{"compound": "rhombohedral Ba₃GdInS₆", "space_group": "No. 167", "system": "(101̄1)-oriented surface, top layer half a plane of In, then S, from the bulk band edges", "method": "HSE06", "ionization potential [eV]": 6.17}
{"compound": "tetragonal Ca₂FeO₃Cl", "space_group": "No. 129", "system": "(102)-oriented surface, top layer half a plane of Cl, then O, Fe, Ca, O, O, Cl, Ca, Ca, half a plane of Cl and O, from the bulk band edges", "method": "HSE06", "ionization potential [eV]": 6.58}
{"compound": "cubic BaF2", "space_group": "Fm-3m", "system": "Na on Ba's site", "method": "HSE06", "remark": "further charges may be stable", "transition level above valence band (0/-1) [eV]": 1.49, "transition level below conduction band (0/-1) [eV]": 7.28}
{"compound": "monoclinic Ba₃Bi₂Se₆", "space_group": "No. 12", "system": "(001)-oriented surface, top layer Se, then Ba, from the bulk band edges", "method": "HSE06", "electron affinity [eV]": 3.99}
{"compound": "orthorhombic Sr₃In₂P₄", "space_group": "No. 58", "system": "H interstitial (Hᵢ)", "method": "r2SCAN+rVV10 with HSE06 band edges", "transition level above valence band (+1/-1) [eV]": 1.03, "transition level below conduction band (+1/-1) [eV]": 0.29}
{"compound": "stannite Cu₂ZnSnSe₄", "system": "Al on the Zn site (Al_Zn)", "method": "HSE06", "transition level above valence band (+1/0) [eV]": 0.60, "transition level below conduction band (+1/0) [eV]": 0.01}
{"compound": "orthorhombic Li₅AlO₄", "space_group": "No. 61", "system": "missing O atom (v_O), Wyckoff 8c, x = 0.23, y = 0.24, z = 0.75, in the chemical potential limit that most favors the defect", "method": "r2SCAN with HSE06 band edges", "remark": "further charges may be stable", "formation energy with Fermi level in mid gap [eV]": 0.66}
{"compound": "triclinic C₂H₈NNaO₆P₂", "space_group": "No. 2", "system": "missing Na atom (v_Na), reservoirs: phases into which the host would decompose", "method": "r2SCAN+rVV10 with HSE06 band edges", "remark": "further charges may be stable", "formation energy with Fermi level in mid gap [eV]": 0.78}
{"compound": "BN", "system": "Hf interstitial migration, zinc-blende, net charge +4", "method": "RPA+ on HSE06's orbitals", "remark": "r2SCAN's value in the smaller cell, where this and the later corrections are taken, differs from the larger cell's by 0.25 eV; this method missed its lab check", "migration barrier (in all three dimensions) [eV]": 4.26}
{"compound": "hexagonal Ir", "space_group": "No. 194", "system": "(101̄1)-oriented surface, top layer half a plane of Ir, then Ir and Ir", "method": "r2SCAN", "work function [eV]": 5.42, "observed": "Ir (Fm-3m): work function 5.27 eV (thermionic)"}
{"compound": "Sc2RuAl3", "space_group": "P63/mmc", "system": "dilute La solute", "method": "r2SCAN", "remark": "it replaces Sc; with a chemical potential of -0.72 eV for the replaced atom", "heat of solution from its element [eV]": 0.27}
{"compound": "hexagonal SiC", "space_group": "No. 186", "system": "v_Si-mediated P_Si diffusion, 4H, doubly negative, unpaired electrons: 1", "method": "r2SCAN", "migration barrier (within the (0 0 1) plane) [eV]": 3.36, "top of the highest hop in which the guest moves [eV]": 3.36, "upper bound on the migration barrier (in all three dimensions) [eV]": 4.46}
{"compound": "CuTaO3", "space_group": "C2/m", "system": "(110) surface, ending in O over O and Cu", "method": "r2SCAN", "outer atoms move out from slab middle (O) [Å]": 0.11}
{"compound": "monoclinic Ba₂Ca(BO₃)₂", "space_group": "No. 12", "system": "(201̄)-oriented surface, top layer BO, then Ba", "method": "r2SCAN", "surface energy [J/m²]": 0.77}
{"compound": "monoclinic AlNbO₄", "system": "missing Nb atom (v_Nb)", "method": "HSE06", "transition level above valence band (+3/+2) [eV]": 0.78, "transition level below conduction band (+3/+2) [eV]": 4.34, "transition level above valence band (+2/+1) [eV]": 1.01, "transition level below conduction band (+2/+1) [eV]": 4.10, "transition level above valence band (+1/0) [eV]": 1.49, "transition level below conduction band (+1/0) [eV]": 3.63}
{"compound": "double perovskite Sr₂InNbO₆", "space_group": "No. 14", "system": "missing O atom (v_O), 4e (0.26, 0.73, 0.46)", "method": "r2SCAN with HSE06 band edges", "zero phonon line (hole capture at charge +1) [eV]": 3.18, "relaxation energy (hole capture at charge +1) [eV]": 1.11, "mean phonon energy (hole capture at charge +1) [meV]": 51, "lower bound on the Huang Rhys factor (hole capture at charge +1)": 21.6, "classical barrier to nonradiative capture (hole capture at charge +1) [eV]": 0.95, "emission peak if radiative (hole capture at charge +1) [eV]": 2.06}
{"compound": "triclinic CuTiPSe₅", "space_group": "No. 2", "system": "hole self-trapping", "method": "r2SCAN+rVV10", "trapping energy [eV]": 0.01, "level above valence band [eV]": 0.19, "distortion energy [eV]": 0.18}
{"compound": "hexagonal LaAgO₂", "space_group": "No. 194", "system": "(101̄1)-oriented surface, top layer half a plane of La, then O, from the bulk band edges", "method": "HSE06", "electron affinity [eV]": 0.40}
{"compound": "orthorhombic ordered Mg₀.₇₅Zn₀.₂₅O", "space_group": "No. 65", "system": "missing Zn atom (v_Zn), at the defect's most favorable μ limit", "method": "r2SCAN with HSE06 band edges", "formation energy with Fermi level in mid gap [eV]": 0.88}
{"compound": "tetragonal TaNbSe", "space_group": "No. 129", "method": "r2SCAN+rVV10", "exfoliation energy [meV/Å²]": 35.2, "exfoliation energy [meV/atom]": 67, "layer states at Fermi level [per eV per atom]": 0.68, "layer work function [eV]": 3.93, "layer thickness between outermost nuclei [Å]": 7.21}
{"compound": "Ti₀.₇₅Ta₀.₂₅B₂", "space_group": "No. 191", "system": "substitutionally disordered alloy", "method": "r2SCAN", "volume [Å³ per atom]": 8.7}
{"compound": "orthorhombic CdAsP", "space_group": "No. 24", "system": "(001)-oriented surface, top layer P, then 2 Cd, from the bulk band edges", "method": "HSE06", "ionization potential [eV]": 5.56}
{"compound": "tetragonal CaPd₂Si₂", "space_group": "No. 139", "system": "(101)-oriented surface, top layer half a plane of Ca, then Pd", "method": "r2SCAN", "tensile surface stress averaged over directions [N/m]": 0.9}
{"compound": "ZrPdGe", "space_group": "Pnma", "system": "neutral Pd vacancy, Pd-rich", "method": "r2SCAN", "unrelaxed formation energy [eV]": 2.30, "change of net moment [μB]": 0.0}
{"compound": "θ-Al₂O₃", "space_group": "No. 12", "system": "Si–Si defect pair (Si_Al–Si_Al)", "method": "HSE06", "transition level above valence band (+2/0) [eV]": 5.27, "transition level below conduction band (+2/0) [eV]": 1.29, "transition level above valence band (0/-2) [eV]": 6.26, "transition level below conduction band (0/-2) [eV]": 0.31}
{"compound": "Ca2PdO4", "space_group": "Pbam", "system": "Pd on Ca's site", "method": "r2SCAN with HSE06 band edges", "remark": "further charges may be stable", "transition level above valence band (+2/+1) [eV]": 0.30, "transition level below conduction band (+2/+1) [eV]": 2.14, "transition level above valence band (+1/0) [eV]": 1.37, "transition level below conduction band (+1/0) [eV]": 1.07}
{"compound": "Ag2Al2Te3S", "space_group": "C2", "system": "Te vacancy, site 2a at 0 0.7 0", "method": "r2SCAN+rVV10 with HSE06 band edges", "zero phonon line (hole capture at charge -1) [eV]": 1.38, "relaxation energy (hole capture at charge -1) [eV]": 0.36, "emission peak if radiative (hole capture at charge -1) [eV]": 1.02, "emission width at 300 K (hole capture at charge -1) [eV]": 0.33}
{"compound": "CaCu5-type LaCo₅", "system": "(101̄1)-oriented surface, top layer half a plane of Co, then Co and LaCo₂", "method": "r2SCAN", "tensile surface stress averaged over directions [N/m]": 1.6}
{"compound": "trigonal Hf₂(CN₂)N₂", "space_group": "No. 164", "system": "neutral missing Hf atom (v_Hf), in the hafnium-rich limit", "method": "r2SCAN", "formation energy [eV]": 10.26}
{"compound": "rhombohedral V₂CAs₂", "space_group": "No. 166", "method": "r2SCAN+rVV10", "layer thickness between outermost nuclei [Å]": 6.05, "layer strain when freed [%]": 0.0, "layer spacing in the crystal [Å]": 9.66, "shortest contact between layers [Å]": 3.99}
{"compound": "Ba7Nb(BO3)6", "space_group": "R-3", "system": "(10-10) surface, ending in 2 O over BaB2O", "method": "r2SCAN", "surface energy [J/m²]": 0.83}
{"compound": "tetragonal Hf₂Ga", "space_group": "No. 140", "system": "dilute-limit Cu incorporation", "method": "r2SCAN", "remark": "it replaces Ga", "heat of solution at saturation [eV]": 0.43, "change of volume [Å³ per solute atom]": -3.0}